Simulation summary

1. amorphous HfO2 with 6.7 OH per nm², dimethylbis(methylcyclopentadienyl)hafnium adsorbed on a full inhibitor layer of bis(dimethylamino)dimethylsilane (bound by SiMe2(NMe2)2 + H* → SiC4H12N* + C2H7N; 1.7 per nm²), less one molecule per cell,, 1.19 nm² cell, gas at 10 Pa: transition-state theory on ωB97M-V//r²SCAN+rVV10 (remark: not checked against measurements; one patch of a glass that a learned potential made; with estimated vibrations) log10 of the equilibrium fractional coverage by the intact molecule at 250 °C, ignoring reactions -1.5
2. amorphous SiO₂ film surface with an areal OH density of 4.1/nm², WF6 adsorbed on a full inhibitor layer of (dimethylamino)trimethylsilane (bound by SiMe3(NMe2) + H* → SiC3H9* + C2H7N; 2.8 per nm²), 1.45 nm² periodic slab, gas held at 10 Pa: transition-state theory on rev-vdW-DF2//r²SCAN+rVV10 (remark: not checked against measurements; one patch of a glass that a learned potential made; the slab has a lower form; with estimated vibrations) log10 of the equilibrium fractional coverage by the intact molecule at 400 °C, ignoring reactions -10.5
3. bare (100) face of TiN, (2,4-dimethylpentadienyl)(ethylcyclopentadienyl)ruthenium adsorbed on a full inhibitor layer of butanethiol (bound by BuSH → C4H9S* + ½ H2; 5.6 per nm²), less one molecule per cell,, 1.78 nm² periodic slab, gas held at 10 Pa: transition-state theory on r²SCAN+rVV10 (remark: not checked against measurements; its electronic state is in doubt; the reference layer relaxed to a lower form; with estimated vibrations) log10 of the equilibrium fractional coverage by the intact molecule at 250 °C, ignoring reactions -10.2
4. bare tungsten(110), TaCl5 adsorbed on a full inhibitor layer of (dimethylamino)trimethylsilane (bound by SiMe3(NMe2) → SiC5H14N* + ½ H2; 2.0 per nm²), less one molecule per cell,, 1.48 nm² periodic slab, gas held at 10 Pa: transition-state theory on r²SCAN+rVV10 (remark: not checked against measurements; with estimated vibrations) log10 of the equilibrium fractional coverage by the intact molecule at 400 °C, ignoring reactions 0.0
5. bare copper(111), bis(ethylcyclopentadienyl)ruthenium adsorbed on a full inhibitor layer of HCOOH (bound by HCOOH → CHO2* + ½ H2; 6.7 per nm²), less one molecule per cell,, 1.48 nm² periodic slab, gas held at 10 Pa: transition-state theory on rev-vdW-DF2//r²SCAN+rVV10 (remark: not checked against measurements; with estimated vibrations) log10 of the equilibrium fractional coverage by the intact molecule at 250 °C, ignoring reactions -7.1
6. amorphous Al₂O₃ film surface with an areal OH density of 7.2/nm², isopropoxodimethylaluminium adsorbed on a full inhibitor layer of acetic acid (bound by AcOH + OH* → C2H3O2* + H2O; 5.4 per nm²), less one molecule per cell,, 1.11 nm² periodic slab, gas held at 10 Pa: transition-state theory on rev-vdW-DF2//r²SCAN+rVV10 (remark: not checked against measurements; one patch of a glass that a learned potential made; the reference layer relaxed to a lower form; the slab has a lower form; with estimated vibrations) log10 of the equilibrium fractional coverage by the intact molecule at 250 °C, ignoring reactions -4.1
7. bare ruthenium(0001), isopropoxodimethylaluminium adsorbed on a full inhibitor layer of butanethiol (bound by BuSH → C4H9S* + ½ H2; 5.7 per nm²), less one molecule per cell,, 1.57 nm² periodic slab, gas held at 10 Pa: transition-state theory on optB88-vdW//r²SCAN+rVV10 (remark: not checked against measurements; with estimated vibrations) log10 of the equilibrium fractional coverage by the intact molecule at 250 °C, ignoring reactions -7.0
8. amorphous Si₃N₄ with 4.3×10¹⁴ cm⁻² NH₂ and 4.3×10¹⁴ cm⁻² NH, Si3H8 adsorbed, 1.16 nm² periodic slab, gas held at 10 Pa: transition-state theory on r²SCAN+rVV10 (remark: not checked against measurements; one patch of a glass that a learned potential made; the slab has a lower form) log10 of the equilibrium fractional coverage by the intact molecule at 250 °C, ignoring reactions -8.0
9. bare molybdenum(110), MoOF4 adsorbed on a full inhibitor layer of aniline (bound by aniline → C6H6N* + ½ H2; 2.6 per nm²), 1.54 nm² periodic slab, gas held at 10 Pa: transition-state theory on optB88-vdW//r²SCAN+rVV10 (remark: not checked against measurements; each molecule is taken to wait as the bound ion; its electronic state is in doubt; the adsorbed precursor is ionized, so this holds only at about one per cell; with estimated vibrations) log10 of the equilibrium fractional coverage by the intact molecule at 400 °C, ignoring reactions -0.4
10. hydroxylated (1̄11) surface of monoclinic ZrO₂, with 4.5 bridging OH groups per nm², ethanol adsorbed, 1.33 nm² periodic slab, gas held at 10 Pa: transition-state theory on HSE06-D3(BJ)//r²SCAN+rVV10 (remark: not checked against measurements; includes a rearrangement of the surface) log10 of the equilibrium fractional coverage by the intact molecule at 250 °C, ignoring reactions -0.1
11. amorphous TiO₂ film surface with an areal OH density of 4.1/nm², HfCl4 adsorbed on a full inhibitor layer of pyridine (bound by pyridine + H* → C5H6N*; 1.4 per nm²), less one molecule per cell,, 1.46 nm² periodic slab, gas held at 10 Pa: transition-state theory on r²SCAN+rVV10 (remark: not checked against measurements; one patch of a glass that a learned potential made; with estimated vibrations) log10 of the equilibrium fractional coverage by the intact molecule at 250 °C, ignoring reactions 0.0
12. OH-covered Cu₂O(100) (5.6 bridging OH per nm²), a model for native Cu oxide, ethanol adsorbed, 1.43 nm² periodic slab, gas held at 10 Pa: transition-state theory on optB88-vdW//r²SCAN+rVV10 (remark: not checked against measurements) log10 of the equilibrium fractional coverage by the intact molecule at 250 °C, ignoring reactions -5.7
13. amorphous Ta₂O₅ film surface with an areal OH density of 4.7/nm², HfCl4 adsorbed on a full inhibitor layer of acetylacetone (enol) (bound by Hacac + OH* → C5H7O2* + H2O; 3.1 per nm²), 1.27 nm² periodic slab, gas held at 10 Pa: transition-state theory on r²SCAN+rVV10 (remark: not checked against measurements; one patch of a glass that a learned potential made; the slab has a lower form; with estimated vibrations) log10 of the equilibrium fractional coverage by the intact molecule at 250 °C, ignoring reactions 0.0
14. bare platinum(111), tricarbonyl(1,3-cyclohexadiene)ruthenium adsorbed, 1.07 nm² periodic slab, gas held at 10 Pa: transition-state theory on optB88-vdW//r²SCAN+rVV10 (remark: not checked against measurements; its electronic state is in doubt; the adsorbed molecule has a nearly broken bond) log10 of the equilibrium fractional coverage by the intact molecule at 250 °C, ignoring reactions 0.0
15. Si0.5Ge0.5(100), with OH on each dimer's Si and H on its Ge, on alternate sides of the row, aniline adsorbed, 1.22 nm² cell, gas at 10 Pa: transition-state theory on optB88-vdW//r²SCAN+rVV10 (remark: not checked against measurements; one random arrangement of the alloy) log10 of the equilibrium fractional coverage by the intact molecule at 250 °C, ignoring reactions -6.0